transition-state theory on HSE06-D3(BJ)//r2SCAN+rVV10 run on methylated amorphous SiO2 (a model of SiOCH), with 2.8 Si-CH3 and 1.4 OH per nm², isopropoxodimethylaluminium adsorbed, 1.45 nm² cell (remark: not checked against measurements; one patch of a glass that a learned potential made; the slab may have a lower form) finished: activation energy for molecular desorption from the Arrhenius equation at 250 °C = 1.36 eV, log10 k_des (k_des in s⁻¹) for desorption of the intact molecule at 150 °C = 5.8, log10 k_des (k_des in s⁻¹) for desorption of the intact molecule at 250 °C = 8.9, log10 k_des (k_des in s⁻¹) for desorption of the intact molecule at 350 °C = 11.0, log10 k_des (k_des in s⁻¹) for desorption of the intact molecule at 450 °C = 12.5